First-principles data

Crystal & Space group & Case & Method & Remark & Result \\
\hline
Mg-Mo co-doped wurtzite GaN with 12.5% Mg and 4.17% Mo on the cation sites & - & fully relaxed, single Ga$_{40}$Mg$_{6}$Mo$_{2}$N$_{48}$ SQS & DFT (r2SCAN) & the same calculation in r2SCAN+rVV10 missed its lab check & optical permittivity perpendicular to c 5.74; optical permittivity along c 6.04 \\
unsupported (112) nanosheet comprising 8 cationic layers of t-HfO$_{2}$ (P42/nmc) & - & orientation given for a 3.6 × 3.6 × 5.2 Å bulk cell, 1×2 slab cell, adsorbate-free & one-shot HSE06 on r²SCAN+rVV10 orbitals and geometries & not checked against measurements; it may have no barrier to the lower form; only metastable; the k-mesh can miss a band edge & electron affinity (from the bulk band edge, mean of both faces) 1.56 eV \\
perovskite SrTiO$_{3}$:Zr (1 Zr_Ti per 4 f.u.) & - & fully strained (001) film on SrRuO$_{3}$, space group P1, axes a$_{pc}$ ≤ b$_{pc}$, single domain, T = 0 K, fixed strain & DFT-LDA & the same calculation in r2SCAN+rVV10 missed its lab check; functionals give different space groups; for one orientation of the dopants; the cell is polar, so this may be a frozen ferroelectric's response; omits the quantum motion that keeps real SrTiO3 non-polar & lowest principal static permittivity 45.4; middle principal static permittivity 204; highest principal static permittivity 219 \\
layered hexagonal (held flat) AlN with Sc on 16.7% of the cation sites, with the dopants filling whole columns along c & - & stress-free, Al40Sc8N48 cell & HSE06 on r²SCAN+rVV10 geometries & not checked against measurements & highest filled level relative to the wurtzite phase's (aligned at the anions) 1.39 eV; lowest empty level relative to the wurtzite phase's (aligned at the anions) -0.45 eV \\
tetragonal (P42/nmc) Hf0.5Zr0.5O2 with Ca on 9.38% of the cation sites and compensating vacancies on 4.69% of the O sites & - & stress-free, one quasi-random Zr15Hf14Ca3O61 cell & r²SCAN+rVV10 & the tetragonal cell is distorted, and is tetragonal only on average; nearer to cubic than to tetragonal & mean Born effective charge of Ca 2.53 e; mean Born effective charge of Hf 5.22 e; mean Born effective charge of Zr 5.29 e; mean Born effective charge of O -2.62 e \\
low-density amorphous InGaZnO$_{4}$ (4.75 g/cm³) & - & O atom (neighbours Ga at 1.82 Å (which has 4 O), In at 2.10 Å (4 O), In at 2.23 Å (5 O); 3.16 Å from the defect) at an O vacancy (charge +2; the missing O was bonded to 1 In and 2 Zn; nearest metals In at 2.3 Å, Zn at 2.5 Å, Zn at 2.8 Å, Ga at 3.2 Å and Ga at 3.4 Å) & r²SCAN ΔSCF & not checked against measurements; a learned potential made the glass; without the cell's charged background, about 0.2 eV higher per unit of positive charge & core-level O 1s binding-energy shift (relative to its element's mean in the defect-free film) 0.48 eV \\
amorphous SiO2 on rutile SnO2(101) & - & mean line of the regular O atoms inside the amorphous SiO2 in a stack & PBEsol ΔSCF on HSE06 geometries & one small model of the interface; includes this model's interface dipole & core-level O 1s binding-energy shift (relative to the mean line inside the rutile SnO2) 1.14 eV \\
the Al vacancy on Al-terminated C2/m CuAl(110) & - & ideal cut, lowest-energy termination, cell with β = 125° & PBEsol + transition-state theory with r²SCAN vibrations & the same calculation in r2SCAN missed its lab check on pure metals' adatoms; a lower form of the defect may exist; this ideal face wouldn't be stable in equilibrium; the path runs obliquely to this direction & log10 of the defect's own diffusion coefficient in cm²/s at 300 °C (across [1-10]) -6.9; log10 of the surface mass-transport diffusivity δD in cm³/s at 100 °C (across [1-10], stoichiometric crystal) -21.1; log10 of the surface mass-transport diffusivity δD in cm³/s at 300 °C (across [1-10], stoichiometric crystal) -16.9; log10 of the surface mass-transport diffusivity δD in cm³/s at 400 °C (across [1-10], stoichiometric crystal) -15.7 \\
gaseous SnMe3(CF3) & - & name: trimethyl(trifluoromethyl)tin & binary-encounter-Bethe (BEB) theory on Hartree-Fock orbitals with an ωB97M-V threshold & not checked against measurements & total electron-impact ionization cross section at 100 eV 16.0 Å²; total electron-impact ionization cross section at 200 eV 13.2 Å²; total electron-impact ionization cross section at 500 eV 8.06 Å²; total electron-impact ionization cross section at 1000 eV 4.96 Å² \\
amorphous indium zinc oxide (1:1 In:Zn) with one O replaced by N & - & O site originally coordinated by Zn (1.93 Å) and three In (2.11, 2.13 and 2.62 Å) & hybrid DFT (HSE06) & a learned potential made the glass; not checked against measurements, and a related check on crystals missed; a single hole may be bound too weakly; one site in one model & transition level below conduction band (+1/0) 0.63 eV; transition level below conduction band (0/-1) 0.60 eV; transition level above valence band (+1/0) 1.26 eV; transition level above valence band (0/-1) 1.28 eV \\
gas-phase reaction Co2(CO)8 → Co2(CO)7 + CO & - & - & a collision-limit estimate on r²SCAN-D4//PBE0-D3(BJ) with Lindemann falloff & not checked against measurements; a ground state's spin is unsure; the products need a change of spin & log10 of an upper bound on the rate constant in s⁻¹ (300 °C, in 100 Pa of N2) 6.6 \\
the gas-phase reaction [Zn(CF3)2]2 → 2 Zn(CF3)2 & - & - & a collision-limit estimate on ωB97M(2)//PBE0-D3(BJ) & not checked against measurements; the dimer is a loose pair; at the collision or kT/h limit & log10 of an upper bound on the high-pressure rate constant in s⁻¹ (300 °C) 13.1 \\
SrF$_{2}$(111) surface & - & reaction Sr* + 2 F* + 2 SiH4(g) → Sr vacancy + SrH2(g) + 2 SiH3F(g) at a top Sr atom (originally bonded to 7 F), simulation cell with a 1.29 nm² cross-section parallel to the surface & HSE06-D3(BJ)//r²SCAN+rVV10 & r2SCAN+rVV10 missed its lab check on which materials etch & overall reaction energy per atom removed 8.97 eV \\
pristine W(110) & - & Cl atom (in Cl2HSi; bonded to Si) of reacted SiHCl3 (split into Cl2HSi (on W) and Cl (on W)), at a coverage of 0.88/nm² & RPBE ΔSCF on r²SCAN+rVV10 geometries & its lab check passed, but had no case like this; other products may be lower & core-level Cl 2p3/2 binding energy (from the Fermi level, calibrated to one measured line) 199.03 eV \\
hexagonal La$_{2}$O$_{3}$ & P-3m1 & Ge$_\text{La}$-N$_\text{O}$ pair, charge +2, at a 4-fold site of O, C1 symmetry, local vibrational mode: the 3rd highest of 3 found about its light atoms & PBEsol at r²SCAN's lattice & its lab check passed, but had no case like this; further local modes may be missing & harmonic wavenumber 619 cm-1 \\
an adatom of Ti on free-standing monolayer arsenene (buckled honeycomb) & - & - & r²SCAN+rVV10 & depends on the cell's size; not checked against measurements & binding energy of the free neutral atom to the sheet (positive if bound) 3.88 eV \\
Cu & Fm-3m & free-standing [111] nanowire (d = 1.27 nm), 69 atoms per unit cell & DFT (r2SCAN) & - & density of states at the Fermi level 0.418 states/(eV atom) \\
wurtzite GaN & P63mc & interstitial Ti, with the pure elements as reservoirs & hybrid DFT (HSE06) & a lower state may be missing; a hybrid suits this metal reservoir poorly; not checked against measurements & formation energy with Fermi level in mid gap 3.18 eV; most stable charge with Fermi level in mid gap 3 e; formation energy with Fermi level at valence band top (charge +4) -2.27 eV; formation energy with Fermi level at valence band top (charge +3) -1.64 eV; formation energy with Fermi level at valence band top (charge +2) 0.25 eV; formation energy with Fermi level at valence band top (charge +1) 3.42 eV \\
AB-type thermal ALD process (A = Ti(N(CH$_{3}$)$_{2}$)4, B = Si$_{2}$H$_{6}$) for TiSi$_{2}$ on Si-terminated TiSi$_{2}$(111) in the C54 structure & - & doses: 10 Pa for 2 s then 100 Pa for 10 s, with 5 s purges & a mean-field microkinetic model on RPBE//rev-vdW-DF2 (worse than guessing on published processes) & this model missed its lab check; growth from the precursor alone may be false; the model has no sink for the precursor's carbon, so any that stays limits growth; saturation is unsure, as dense layers rebuild the surface; no growth of TiSi2; that may be false, as this functional puts deposition too far uphill & net Si growth per cycle (100 °C) 0.00 atoms/nm²; net Ti growth per cycle (100 °C) 0.00 atoms/nm²; net Si growth per cycle (200 °C) 0.00 atoms/nm²; net Ti growth per cycle (200 °C) 0.00 atoms/nm²; net Si growth per cycle (300 °C) 0.00 atoms/nm²; net Ti growth per cycle (300 °C) 0.00 atoms/nm² \\
the aqueous equilibrium [In(H2O)6]³⁺ + C2H3N4⁻ ⇌ [In(C2H4N4)(OH)(H2O)4]²⁺ + H2O & - & ligand, in any protonation state: 3-amino-1,2,4-triazole & DLPNO-CCSD(T)/CBS//B3LYP-D4 plus ωB97M-V/SMD solvation with no outer waters & the same calculation in ωB97M-V/SMD missed its lab check; the method's mean absolute error on like measurements is 9.5 log units & log10 of the binding constant at 25 °C 21.1 \\
4H-SiC & - & B$_\text{C}$-H$_\text{i}$ pair, 4H polytype, charge -1, spin 1/2, on the quasi-cubic site of C, about Cs symmetry, nucleus: Si with 1 H at 1.68 Å, 3 C at 1.87 to 1.90 Å and 1 B at 1.98 Å, 1.68 Å from the atom with the most spin & hybrid DFT (HSE06) & this charge is never the stable one; the isotropic part lacks core polarization & isotropic ²⁹Si hyperfine coupling a -45.8 MHz; axial ²⁹Si hyperfine coupling b (A∥ = a + 2b) -4.90 MHz \\
C$_{6}$H$_{6}$* on Ru(10-15) & - & 1.35 nm² of surface per periodic cell & rev-vdW-DF2 & not checked against measurements & mean adsorption energy per adsorbate (negative if bound) (0.7 per nm²) -2.53 eV; mean adsorption energy per adsorbate (negative if bound) (1.5 per nm²) -2.49 eV; mean adsorption energy per adsorbate (negative if bound) (2.2 per nm²) -2.28 eV; mean adsorption energy per adsorbate (negative if bound) (3.0 per nm²) -2.11 eV \\
amorphous In-Zn oxide (In:Zn = 1:3) & - & Zn atom (bonded to 5 O; 1.97 Å from the defect) at an O vacancy holding one H (charge +1; as H on metal; the missing O was bonded to 1 In and 3 Zn; nearest metals In at 1.9 Å, Zn at 2.0 Å, Zn at 2.0 Å, Zn at 2.3 Å and Zn at 3.4 Å) & DFT (r2SCAN) & such values missed their lab check; a learned potential made the glass; includes a lasting rearrangement of the glass & quadrupole coupling C_Q of ⁶⁷Zn 16.0 MHz; field-gradient asymmetry η 0.58 \\
the gas-phase insertion SiH3N(CH3)2 + SiF2 → CH3N(CH3)SiH2SiHF2 & - & - & r²SCAN-D4//ωB97X-D3(BJ) & - & reaction enthalpy at 298 K -138.1 kJ/mol \\
Si-rich hydrogenated amorphous silicon nitride (a-SiN:H, 13 at.% H, Si$_{52}$N$_{56}$H$_{16}$ supercell) & - & reaction Si-H + HF → Si-F + H2 of one molecule with one Si-H bond, at one 1.49 Å bond picked for a low transition state, with the attacked Si bonded to 1 H, 2 N and 1 Si, and the leaving H to 1 Si & r²SCAN+rVV10 & barely checked against measurements; the glass is a bond-switching model; probably about 0.2 eV too low, to judge by coupled cluster on molecules & transition-state energy (relative to the free gas and the empty glass) 0.48 eV; activation barrier (from the molecule's lowest state beside the bond) 1.10 eV \\
attack of two HF molecules in water that cleaves the Si–O bond of Si(OSiH$_{3}$)$_{2}$(OH)-OSiH$_{3}$ (a molecular model of SiO$_{2}$) & - & associative mechanism, 3 additional explicit waters, preformed etchant complex at 1 mol/L & LC-ωPBE-D3(BJ)/SMD//B3LYP-D4 & this method missed its lab check & Gibbs energy barrier at 25 °C (largest rise from the reactants or any minimum reached first) 69.4 kJ/mol; log10 of the Eyring rate per bond in s⁻¹ (25 °C, 1 mol/L of preassociated etchant) 0.6 \\
solid Zr(C17H16)(Me)2 (C17H16 has SMILES CC(C)(c1ccc[cH-]1)c1cc[c-]2ccccc12) & - & crystal of discrete molecules packed in P-1, 2 f.u. in the primitive cell & rev-vdW-DF2 & this method missed its lab check on differences between like compounds; this functional's sublimation energies depend on the pseudopotentials & static sublimation energy (no vibrations) 127.1 kJ/mol; sublimation enthalpy at 298 K (estimated as the static energy minus 2RT) 122.2 kJ/mol; energy to separate the crystal into unrelaxed molecules 129.0 kJ/mol; energy change of a free molecule on relaxing from its shape in the crystal -1.9 kJ/mol \\
reaction 2 TaCl5(g) + 6 [Al(CH3)2Cl]2(g) → Ta2Al(s) + 11 Al(CH3)Cl2(g) + 13 CH3(g) & - & - & ωB97M(2) with measured sublimation enthalpies and rev-vdW-DF2's formation energy of the solid & the same calculation in ωB97M-V missed its lab check & reaction enthalpy at 298 K 27.11 eV \\
gaseous TaCl4(O2CH) & - & name: tetrachloro(formato)tantalum & ωB97M-V//ωB97X-D3(BJ) & not checked against measurements & vertical ionization energy 11.33 eV; adiabatic ionization energy 10.25 eV; vertical electron affinity 2.33 eV; adiabatic electron affinity 2.63 eV; anion vertical detachment energy 2.93 eV \\
bare Pt(111) surface & - & reaction RuCpEt(CO)2 → Ru(C5H5)(CO)2* + Et* (RuCpEt(CO)2 = dicarbonyl(cyclopentadienyl)(ethyl)ruthenium), cell footprint 1.07 nm² & r²SCAN+rVV10 & not checked against measurements; its electronic state is in doubt & reaction energy (from the separated reactants to the adsorbed products) -3.78 eV \\
LaPtSn & P-62m & r2SCAN structure & r²SCAN with spin–orbit coupling & - & product ρλ of resistivity and mean free path (constant mean free path, along a) 76.5 ×10⁻¹⁶ Ω m²; product ρλ of resistivity and mean free path (constant mean free path, along c) 26.3 ×10⁻¹⁶ Ω m²; product ρλ of resistivity and mean free path (constant mean free path, from the conductivity's mean over directions) 46.7 ×10⁻¹⁶ Ω m² \\
layered hexagonal (held flat) AlN with Nd on 16.7% of the cation sites & - & stress-free, one quasi-random Al40Nd8N48 cell & r²SCAN+rVV10 & - & effective coordination number of Al 4.0; mean bond length of Al 1.941 Å; effective coordination number of Nd 4.8; mean bond length of Nd 2.319 Å; effective coordination number of N 3.6; mean bond length of N 1.952 Å \\